Computed values

crystal, symmetry, system, theory, remark, result
low quartz (silicon(IV) oxide), -, Ge–C defect pair (Ge_Si–C_Si), HSE06, -, "pairing energy (neutral pair from neutral constituents, positive if bound) 0.20 eV"
m-hafnium dioxide, -, S–Ba defect pair (S_O–Ba_Hf), HSE06, the host may rearrange around Ba_Hf(0), "pairing energy (Ba_Hf[0] + S_O[2+] → (Ba_Hf–S_O)[2+], positive if bound) 3.60 eV"
m-zirconium oxide, -, Y–Sr defect pair (Y_Zr–Sr_Zr), PBE0, the host may rearrange around Sr_Zr–Y_Zr(0); the host may rearrange around Sr_Zr(0), "pairing energy (Sr_Zr[0] + Y_Zr[0] → (Sr_Zr–Y_Zr)[0], positive if bound) 0.84 eV"
3C-carborundum, F-43m, B–Al defect pair (B_Si–Al_Si), HSE06, -, "pairing energy (Al_Si[-] + B_Si[0] → (Al_Si–B_Si)[-], positive if bound) 0.14 eV; pairing energy (Al_Si[-] + B_Si[-] → (Al_Si–B_Si)[2-], positive if bound) -0.48 eV"